DFT results

Within PET-OMat-S (machine-learned potential), N substituting for Te in rock-salt GaTe (space group Fm-3m) (1 in 16) is found to have a substitution energy of 1.26 eV. A substitutional Hf impurity at the Ta site (Hf_Ta) (next to 4 Mo and 4 Ta) in Mo1 Ta7 (space group P-1) (1 in 28) was studied in HSE06, where its substitution energy equals 0.39 eV. A substitutional Lu impurity at the Zr site (Lu_Zr) in F6 Sc1 Zr1 (space group Fm-3m) (1 in 4) was studied in MACE-MPA-0 (machine-learned potential), where its substitution energy equals -4.23 eV. Cd substituting for Tl in a sheet of CaTlI3 (1 in 6) was studied in LDA (remark: doubtful: it includes the strain energy of another functional's geometry), where its substitution energy equals 1.56 eV. Within SevenNet-0+D3(BJ) (machine-learned potential), Sn substituting for S in 2H-WS2 (space group P63/mmc) (1 in 16) is found to have a substitution energy of 2.03 eV. A substitutional vanadium impurity at the Hf site in ordered Hf2Ge0.5Si0.5 (space group P4/mcc) (1 in 16) was studied in HSE06, where its substitution energy equals 1.18 eV. Within HSE06, a substitutional I impurity at the Se site (I_Se) in ordered ZnS0.2Se0.8 (space group I-4) (1 in 16) (remark: doubtful: it includes the strain energy of another functional's geometry) is found to have a substitution energy of 2.50 eV. A substitutional As impurity at the S site (As_S) (next to 2 In, 3 Na and 1 Tl) in In1 Na2 S4 Tl1 (space group P2/m) (1 in 16) was studied in PET-MAD-S 1.6 (machine-learned potential), where its substitution energy equals 2.39 eV. Within r2SCAN+SOC, a substitutional In impurity at the Al site (In_Al) (next to 1 C and 3 N) in Al6 C3 N2 (space group R-3m) (1 in 18) (remark: doubtful: it includes the strain energy of another functional's geometry) is found to have a substitution energy of 2.30 eV. Within PET-OMat-S (machine-learned potential), a substitutional Pb impurity at the Ga site (Pb_Ga) (site 2 of 3) in Ga2 Sc3 Zn1 (space group P-3m1) (1 in 12) is found to have a substitution energy of 0.81 eV. Within rVV10, a substitutional I impurity at the At site (I_At) in At2 Pb1 (space group C2/m) (1 in 24) is found to have a substitution energy of -0.45 eV. A substitutional Sr impurity at the Ba site (Sr_Ba) in tetragonal BaTiO3 (1 in 8) was studied in r2SCAN+SOC (remark: doubtful: it includes the strain energy of another functional's geometry), where its substitution energy equals -0.16 eV. A substitutional Ga impurity at the Hg site (Ga_Hg) in Hg1 O4 W1 (space group C2/c) (1 in 4) was studied in OFR2 (remark: doubtful: it includes the strain energy of another functional's geometry), where its substitution energy equals -1.42 eV. A substitutional In impurity at the Ga site (In_Ga) (site 3 of 4) in Al3 As5 Ga4 P2 (space group R3m) (1 in 12) was studied in PBEsol (remark: doubtful: it relaxed to a cell whose proportions differ from the given one's by over 8%), where its substitution energy equals 0.45 eV. Within HSE06, a substitutional Pb impurity at the Tl site (Pb_Tl) in Te1 Tl1 (space group C2/c) (1 in 16) is found to have a substitution energy of -0.37 eV. Co substituting for Cu in IrCuAl6 (space group P4/mmm) (1 in 4) was studied in PET-OMat-S (machine-learned potential), where its substitution energy equals -0.97 eV. A substitutional O impurity at the N site (O_N) in Ge1 N2 Sc3 (space group P63/mmc) (1 in 12) was studied in r2SCAN+D3(BJ)-ATM (remark: doubtful: it includes the strain energy of another functional's geometry), where its substitution energy equals -2.24 eV. Re substituting for Mo in Zr6MoAg (space group C2/m) (1 in 4) was studied in r2SCAN+SOC (remark: doubtful: it includes the strain energy of another functional's geometry), where its substitution energy equals -0.59 eV. Within LDA, a substitutional I impurity at the Se site (I_Se) in ordered GeS1.5Se0.5 (space group Cm) (1 in 6) (remark: doubtful: it includes the strain energy of another functional's geometry) is found to have a substitution energy of 0.38 eV. A substitutional Ge impurity at the Sb site (Ge_Sb) (site 2 of 3) in Al4 As3 B2 Sb3 (space group Cm) (1 in 9) was studied in HSE06 (remark: doubtful: it includes the strain energy of another functional's geometry), where its substitution energy equals 0.46 eV. Within SCAN+rVV10, a substitutional Zn impurity at the In site (Zn_In) (site 1 of 3) in ordered In1.5Ga1.5BAs4 (space group Pm) (1 in 6) (remark: doubtful: it includes the strain energy of another functional's geometry) is found to have a substitution energy of 0.07 eV. Within GAM, a substitutional Ru impurity at the Mn site (Ru_Mn) in a sheet of Mn2 Ni1 O8 (1 in 6) (remark: doubtful: it includes the strain energy of another functional's geometry) is found to have a substitution energy of 0.77 eV. A substitutional H impurity at the O site (H_O) in Al2 Ni1 O4 (space group I41/amd) (1 in 16) was studied in PBEsol, where its substitution energy equals 3.89 eV. Within PET-OMat-S (machine-learned potential), Rh substituting for Co in CaCoSi (space group P4/nmm) (1 in 8) is found to have a substitution energy of -0.89 eV.